First-principles data

the InTe bilayer was studied in r²SCAN+rVV10, where its normal stiffness equals 32.2 GPa/nm, its shear stiffness equals 11.2 GPa/nm and its gap between the layers' outermost nuclei equals 3.36 Å.
a film of MgO(100) on AgLaOS(001), coincidence cell 2 was studied in r²SCAN+rVV10, where its shortest distance across equals 2.38 Å.
Within r2SCAN, Ca₂MgNi₁₆ (R3m) is found to have a shear modulus of 76 GPa and a Young's modulus of 195 GPa.
a film of LaPd₃(100) on AuBr(001) was studied in r²SCAN+rVV10 (remark: this method failed a lab check: work of separation), where its work of separation equals 0.984 J/m².
P(010) on a Si(100) substrate, coincidence cell 4 was studied in r²SCAN+rVV10 with HSE06 band edges, where its valence offset (film less substrate) equals 0.887 eV and its conduction offset (film less substrate) equals 0.164 eV.
Within r²SCAN+rVV10 with HSE06 band edges, Fm-3m BaTe(100) on Ibam Ba2ZnBi2(010) is found to have a valence offset (film less substrate) of -1.85 eV and a conduction offset (film less substrate) of 0.158 eV.
Pm-3m TmMg(100) on P63/mmc WS2(0001) was studied in r²SCAN+rVV10 with HSE06 band edges (remark: this method failed a lab check: a barrier's change between two metals on one substrate; 4f levels left out), where its electron barrier equals 0.506 eV and its hole barrier equals 0.998 eV.
Within r²SCAN+rVV10 with HSE06 band edges, LaOCl on Bi2Se3 is found to have an electron barrier from the lower sheet into the upper of 3.25 eV.
a film of PtAl(110) on InAs(110) was studied in r²SCAN+rVV10 (remark: this method failed a lab check: work of separation), where its work of separation equals 1.57 J/m².
Within r²SCAN+rVV10, Im-3m Ta(111) on Fm-3m SrF2(111) is found to have a shortest distance across of 2.17 Å and an interface dipole of 1.91 eV.
Pm-3m LaZn(111) on Fm-3m Cu(111) was studied in r²SCAN+rVV10, where its work of separation equals 2.51 J/m², its shortest distance across equals 2.39 Å and its contact potential equals -1.70 eV.
a film of Nb(110) on ZnGa₂Se₄(100) was studied in r²SCAN+rVV10, where its shortest distance across equals 2.55 Å and its interface dipole equals -0.939 eV.
Within r²SCAN+rVV10, a film of cubic ZnS(110) on TiS₃(101̄) is found to have a work of separation of 0.319 J/m², a shortest distance across of 2.51 Å and an interface dipole of 0.123 eV.
a NbPd₃(001)/LiZnP(110) Schottky contact was studied in r²SCAN+rVV10 with HSE06 band edges (remark: this method failed a lab check: a barrier's change between two metals on one substrate), where its electron barrier equals 0.765 eV and its hole barrier equals 1.09 eV.
a film of RbNdSe₂(0001) on cubic GeTe(111) was studied in r²SCAN+rVV10, where its work of separation equals 0.548 J/m², its shortest distance across equals 3.51 Å and its interface dipole equals -2.82 eV.
InSb(110) on a SnTe(110) substrate was studied in r²SCAN+rVV10 with HSE06 band edges, where its valence offset (film less substrate) equals -0.149 eV and its conduction offset (film less substrate) equals -0.315 eV.
a film of Ba₃TiS₅(001) on Cu₃TaTe₄(100) was studied in r²SCAN+rVV10, where its work of separation equals 0.725 J/m², its shortest distance across equals 2.16 Å and its interface dipole equals 0.225 eV.
Im-3m Mo(110) on P-3m1 Ag2F(01-11) was studied in r²SCAN+rVV10, where its work of separation equals 2.46 J/m², its shortest distance across equals 2.16 Å and its contact potential equals -0.0837 eV.
Within r²SCAN+rVV10, a film of CaF₂(111) on hexagonal MoTe₂(0001) is found to have a work of separation of 0.260 J/m², a shortest distance across of 3.19 Å and an interface dipole of 0.0914 eV.
Within r²SCAN+rVV10 with HSE06 band edges, InP(110) on a Na₄OI₂(001) substrate is found to have a valence offset (film less substrate) of 0.162 eV and a conduction offset (film less substrate) of -2.18 eV.
Within r²SCAN+rVV10 with HSE06 band edges, RuS₂(100) on a Ba₂ZnO₃(001) substrate is found to have a valence offset (film less substrate) of 0.562 eV and a conduction offset (film less substrate) of -2.16 eV.
a film of Sr(0001) on Au(111) was studied in r²SCAN+rVV10, where its work of separation equals 2.21 J/m², its shortest distance across equals 2.91 Å and its contact potential equals -2.44 eV.
Within r²SCAN+rVV10, a film of Mo₃Ga(110) on Sr₃GeO(100) (remark: this method failed a lab check: work of separation) is found to have a work of separation of 2.15 J/m².
FeNi₄Zn₃ (110) (P4/mmm) was studied in r2SCAN, where its surface energy equals 1.99 J/m2.
Within r²SCAN+rVV10, a film of Nb₅Se₄(100) on Cu(110), coincidence cell 3 is found to have a work of separation of 0.919 J/m², a shortest distance across of 2.25 Å and a contact potential of -0.467 eV.
Within r²SCAN+rVV10, a film of K₂PtCl₄(001) on ZnCO₃(101̄4) is found to have a work of separation of 0.173 J/m², a shortest distance across of 2.77 Å and an interface dipole of -0.551 eV.
a film of TmIn₃(100) on PbSe(100) was studied in r²SCAN+rVV10, where its shortest distance across equals 2.76 Å and its interface dipole equals -0.0168 eV.
Within r²SCAN+rVV10, a film of PdSi(101) on rhombohedral BaTiO₃(112̄0) is found to have a shortest distance across of 1.67 Å and an interface dipole of 1.26 eV.
a film of SmSF(001) on hexagonal MoS₂(0001) was studied in r²SCAN+rVV10, where its work of separation equals 0.298 J/m², its shortest distance across equals 3.48 Å and its interface dipole equals -0.0984 eV.
Within r²SCAN+rVV10, a film of AlSb(110) on Ta₃N₅(001) is found to have a work of separation of 1.04 J/m², a shortest distance across of 1.90 Å and an interface dipole of 1.20 eV.
Within r²SCAN+rVV10, a film of Sb(0001) on CrO₂(100) is found to have a work of separation of 0.945 J/m², a shortest distance across of 1.98 Å and a contact potential of -2.25 eV.
a film of Bi₂MoO₆(120) on CuGaSe₂(103) was studied in r²SCAN+rVV10, where its work of separation equals 0.709 J/m², its shortest distance across equals 1.88 Å and its interface dipole equals -0.816 eV.